DFT results

Task: estimate the PBEsol result for ScWMo4 [C2/m] (-2% [001] uniaxial strain).
Answer: density of states within about 0.2 eV of the Fermi energy 0.620 states/eV per atom, strain energy Es 6.925 meV atom⁻¹ and uniaxial stress (tension positive) -6.915 GPa

Q: What does TASK give for La2WO6 [Pmn21] (-2.25% biaxial strain in the (001) plane) (remark: doubtful)?
A: The directionally averaged hole effective mass (harmonic mean) is 2.509 mₑ.